amorphous oxide of Ga and Zn in the atomic ratio 1:2, O atom (neighbours Ga at 1.84 Å (which has 4 O), Zn at 1.88 Å (4 O), Zn at 1.90 Å (4 O)), defect-free, quenched sample 5, 1 eV broadening, energy scale calibrated to ZnO's measured peak by r2SCAN with a full core hole (remark: not checked against measurements; a learned potential made the glass) => O K-edge absorption cross section at the 1st of 4 peaks 1.17 Mb, σ_abs at O K-edge peak 2 of 4 0.99 Mb, maximum cross-section of the 3rd of 4 peaks in the O K-edge absorption spectrum 0.55 Mb, O K-edge XAS peak cross-section (peak 4 of 4) 0.46 Mb
bare (010) face of beta-Ga₂O₃, C atom (in C2H6Ga; bonded to 3 H and Ga; C-Ga 1.94 Å) of reacted GaMe3 (split into C2H6Ga (on O) and CH3 (on Ga)), coverage 0.73 per nm² by r2SCAN ΔSCF on r2SCAN+rVV10 geometries (remark: its lab check passed, but had no case like this; the surface is metastable, as it has a lower form; other products may be lower) => C 1s binding energy (referenced to the vacuum level of the adsorbate-free surface, calibrated to one measured line) 289.32 eV
bilayer of GaSe-type GaInTe2 (Te-Ga-In-Te from the bottom) in AbbA CbbC stacking, sites lettered from the bottom, anions in capitals by HSE06 on r2SCAN+rVV10 geometries (remark: not checked against measurements) => VBM relative to the vacuum level above (at 0.12 of the way from Γ to K) -5.507 eV, fraction of the VBM probability density in layer 1 from the bottom 42 %, fraction of the VBM probability density in layer 2 from the bottom 58 %, conduction band edge at Γ with respect to the vacuum level above the slab -3.949 eV, contribution of layer 1 from the bottom to the conduction band minimum 62 %, contribution of layer 2 from the bottom to the conduction band minimum 38 %
H loss from Si₂H₆* to give SiH₃SiH₂* and H* on the Si-terminated (111) facet of CoSi₂ already carrying 9.9 Cl adatoms per nm², 1.12 nm² cell by optB88-vdW//rev-vdW-DF2 (remark: the same calculation in rev-vdW-DF2 missed its lab check on clean surfaces' barriers; the layer has a lower arrangement that the search missed; the surface itself rearranges; the layer rearranges into a higher form than its reference, and a lower one may exist; may include a further rebuilding of the surface; a lower path may have been missed) => transition-state energy referenced to the vapour-phase reactant 1.47 eV
(101)-oriented alpha-cristobalite SiO₂ with 4.9 Q3 Si-OH surface sites per nm², band of the bend of OH bonded to Si (one mode per cell) at the reacting site before the step Hf-O-H* + GaMe3 → Hf-O-GaMe2* + CH4 (earlier: HfCl4 binds at O-H and loses Cl as HCl, then H2O replaces the grafted group's Cl with OH, releasing HCl (three times)), 1.6 nm² cell by r2SCAN+rVV10 (remark: not checked against measurements) => IR intensity per cell with the field normal to the surface 34 km/mol
bare, unpassivated (-111) surface of the monoclinic polymorph of HfO₂, surface O atom (bonded to 2 Hf, and to Si of the adsorbate; 0.1 Å above the adsorbate-free surface's top heavy atom) beside reacted SiBr4 (split into Br3Si (on Hf and O) and Br (on Hf)), coverage 0.76 per nm² by r2SCAN on r2SCAN+rVV10 geometries (remark: other products may be lower) => Bader atomic charge q(O) in the electronic ground state -1.51 e, QTAIM charge of O in the presence of the core hole, including the hole's charge -0.89 e
α-quartz GeO2 (P3121), Ti on Ge's site, charge +1, spin 1/2, about C1 symmetry, nucleus: Ti with 4 O at 1.76 to 1.99 Å, part of the defect, 1.99 Å from the atom with the most spin by DFT-HSE06 (remark: transition-metal guests' couplings missed their lab check; a lower, rearranged state exists; much of the isotropic part may be the PAW potential's error; the orbital term is left out, and may be large) => principal titanium-47 hyperfine parameter closest to zero 6.21 MHz, ⁴⁷Ti principal hyperfine coupling constant (intermediate in magnitude) 6.74 MHz, ⁴⁷Ti principal hyperfine coupling constant (largest in magnitude) 6.93 MHz, core contribution to A_iso(⁴⁷Ti) -2.13 MHz
otherwise H-covered Ge(110), reaction Si(SiH3)4(g) → Si(SiH3)3* + SiH3* (dissociative adsorption) at two bonded surface atoms (bare Ge and bare Ge), 1.36 nm² cell by HSE06-D3(BJ)//r2SCAN+rVV10 with a ωB97M-V cluster correction (remark: r2SCAN+rVV10 missed its lab check on barriers) => activation energy from the adsorbed state 1.24 eV, saddle-point energy relative to the separated reactants 0.49 eV, energy barrier of the reverse step 2.64 eV, overall kinetic barrier (largest cumulative energy climb between any state and a later one) 1.24 eV
amorphous oxide of In and Ga in the atomic ratio 1:2, Ga atom (bonded to 5 O; 3.91 Å from the defect) at an O vacancy holding one H (charge -1; as H on metal; the missing O was bonded to 1 In and 3 Ga; nearest metals Ga at 1.7 Å, Ga at 1.9 Å, Ga at 2.2 Å, In at 2.5 Å and Ga at 3.4 Å) by LAK on r2SCAN geometries (remark: such values missed their lab check; a learned potential made the glass; it may ionize in a larger cell; metals trap two of the electrons, and in HSE06 such forms are almost never as stable as charge +1) => gallium-71 quadrupolar coupling C_Q 15.4 MHz
hexagonal Pd₂Si (P-62m), He bound to the Pd vacancy, the lowest of the inequivalent Pd sites, He next to 5 Si and 12 Pd, including the vacancy's formation, He taken from He gas, removed Pd referred to the pure element by PBEsol on rescaled r2SCAN geometries (remark: not checked against measurements) => dissolution energy neglecting zero-point vibrations 2.56 eV, ZPE-corrected solution energy (ZPE from r2SCAN) 2.64 eV
zinc blende Zn0.67Mg0.33O with Sc on 12.5% of the cation sites and compensating vacancies on 6.25% of the cation sites, stress-free, one quasi-random Zn23Mg16Sc6O48 cell by r2SCAN+rVV10 => mean atomic charge of Zn from Bader analysis 1.26 e, mean atomic charge of Mg from Bader analysis 1.73 e, mean atomic charge of Sc from Bader analysis 2.02 e, mean atomic charge of O from Bader analysis -1.43 e
bare AlN(10-10), band of the antisymmetric C-H stretch of CH3 bonded to N (mixed with the C-H stretch of CH3 bonded to N; the 3rd highest in wavenumber of 3 such; 2 modes per cell) at the reacting site after the step Hf(NMe2)4 → Hf(NMe2)3* + NMe2*, 0.9 nm² cell by r2SCAN+rVV10 (remark: the product may have lower forms) => position of the band's lowest-lying mode in the harmonic approximation 2945 cm⁻¹, position of the band's highest-lying mode in the harmonic approximation 2960 cm⁻¹, vibrational wavenumber (harmonic, probing field normal to the surface) 2959 cm⁻¹, harmonic IR band position for light polarized parallel to the surface 2948 cm⁻¹
amorphous In-Ga oxide (In:Ga = 1:5), O atom (neighbours Ga at 1.85 Å (which has 4 O), Ga at 1.95 Å (5 O), In at 2.13 Å (3 O); 2.87 Å from the defect) at an O vacancy (charge +1; the missing O was bonded to 1 In and 2 Ga; nearest metals In at 2.1 Å, Ga at 2.2 Å, Ga at 2.4 Å, Ga at 2.8 Å and Ga at 2.8 Å) by LAK on r2SCAN geometries (remark: a learned potential made the glass; this form is never the stable one in HSE06) => atomic s spin population ρs in the PAW sphere 0.012 electrons, p-orbital spin population in the atom's PAW sphere 0.071 electrons
(2×1) Si(100) with H on every dimer atom, one each, etch step (*Si)Si(OH)3 + H2O(g) + H2O(g) → *SiH + H2O(g) + Si(OH)4(g) (H2O breaking the last Si-Si back bond, with a second H2O as the proton's relay; once the site has reacted with 2 H2O), 1.18 nm² cell by transition-state theory on HSE06-D3(BJ)//r2SCAN+rVV10 (remark: r2SCAN+rVV10 missed its lab check on barriers; a higher saddle may lie on the way; the saddle may be that of another motion) => log10 of the rate constant (s⁻¹) from the adsorbed state at 25 °C -7.0, log10 of the rate constant (s⁻¹) from the adsorbed state at 250 °C 1.3, log10 of the rate constant (s⁻¹) from the adsorbed state at 600 °C 5.6
pristine C54 TiSi₂(001), surface Ti atom (bonded to H and 8 Si; level with the adsorbate-free surface's top heavy atom) beside intact adsorbed SiH3(NiPr2), coverage 0.64 per nm² by r2SCAN ΔSCF on r2SCAN+rVV10 geometries (remark: its lab check passed, but had no case like this; the thin slab distorts; the surface is metastable, as it has a lower form; a bond of the surface opens) => Ti 2p3/2 binding energy shift relative to the substrate peak 0.46 eV, initial-state contribution to the substrate-referenced titanium 2p3/2 binding-energy shift 0.69 eV, relaxation contribution to the Ti 2p3/2 chemical shift with respect to the substrate peak -0.23 eV
gaseous MoH2F3, name: trifluorodihydridomolybdenum by binary-encounter-Bethe (BEB) theory on Hartree-Fock orbitals with an ωB97M-V threshold (remark: not checked against measurements) => Maxwellian electron-impact ionization rate coefficient at Te = 2 eV 6.2e-17 m³/s
ZnSnO₃ in non-crystalline form, one H2 molecule, at one cell's lowest site, centred 2.32 Å from the nearest atom of the undisturbed glass, closest contact H to O 2.23 Å by r2SCAN+rVV10 (remark: not checked against measurements; a learned potential made the glass; for the intact gas, which may also react with the glass) => binding energy of the dissolved species in the host (free gas as zero, negative if bound) 0.26 eV, zero-point energy correction to the solution energy 0.15 eV
isolated slab with 6 metal-atom layers built from bulk ferroelectric Pca21 Hf₀.₅Zr₀.₅O₂ in the (010) orientation, polar axis c, Hf and Zr in alternate planes, 2×1 cell, bare, doped with 2 La for Hf and 1 O vacancy per 53 Å² cell, dopants in the second cation layer by one-shot HSE06 on r2SCAN+rVV10 orbitals and geometries (remark: not checked against measurements; includes a move of the O vacancy to the surface) => energy of solution of lanthanum from hexagonal La₂O₃, forming monoclinic HfO₂ -0.028 eV per La
amorphous oxide of In and Zn in the atomic ratio 2:1, O atom (bonded to 2 In and 2 Zn; 3.35 Å from the defect) at interstitial H (charge -1; as H on metal; nearest metals In at 1.8 Å, In at 2.0 Å, Zn at 2.9 Å, Zn at 3.1 Å and In at 3.4 Å) by DFT-r2SCAN (remark: such values missed their lab check; a learned potential made the glass; usually not the lowest form at this charge) => NQCC C_Q for ¹⁷O 1.86 MHz, quadrupolar asymmetry 0.87
aqueous cleavage of the Si-H bond of SiH(CH3)2-H (a cluster model of hydrogen-rich SiC or SiCO) by F⁻, 3 further explicit waters, etchant at 1 mol/L, associative path by LC-ωPBE-D3(BJ)/SMD//B3LYP-D4 (remark: this method missed its lab check; the change with temperature is unreliable) => log10(k_Eyring/s⁻¹) per bond at 80 °C with 1 mol/L etchant -5.1
(111) face of bare platinum, ordered monolayer of the phosphonic acid C11H25O4P (R-PO(OH)2 → RPO3H* + ½ H2, R = 11-hydroxyundecyl), 5 molecules per nm², 1 per cell by BEEF-vdW on rev-vdW-DF2 geometries (remark: not checked against measurements) => surface work function prior to functionalisation 5.92 eV
interstitial S in the W(100) subsurface, 1.2 S atoms/nm², most stable site 2.15 to 4.3 Å deep by rev-vdW-DF2 (remark: a host atom moved far off its site) => height of the sulfur atom over the uppermost atoms of the pristine surface -2.27 angstrom, r(S–nearest W) 2.26 angstrom, Bader charge of the sulfur atom -1.07 e
Si0.5Ge0.5(100), with OH on each dimer's Si and H on its Ge, on alternate sides of the row, F atom (bonded to Si of the surface) of reacted NF3 (split into F2N (on Ge) and F (on Si)), coverage 0.82 per nm² by r2SCAN on r2SCAN+rVV10 geometries (remark: one random arrangement of the alloy; other products may be lower) => Bader atomic charge q(F) in the electronic ground state -0.87 e, QTAIM charge of F in the presence of the core hole, including the hole's charge -0.06 e, number of electrons gained by the adsorbate on core-hole formation from Bader analysis, which overestimates the charge transfer 0.19
TiSi₂O₆ in non-crystalline form, reaction Si-O + NH3 → Si-NH2 + H-O of one molecule with one Si-O bond, at one 1.66 Å bond picked for a low transition state, with the attacked Si bonded to 4 O, and the leaving O to 1 Si and 1 Ti at an angle of 142° to the bond, at the transition state by r2SCAN+rVV10 (remark: a learned potential made the glass; other bonds change too; the highest of 2 saddles) => Bader effective charge of the Si being attacked 3.22 e, Bader charge of the leaving oxygen -1.15 e, net Bader charge on the reacting molecule's N -1.50 e, net Bader charge on the transferring H 0.54 e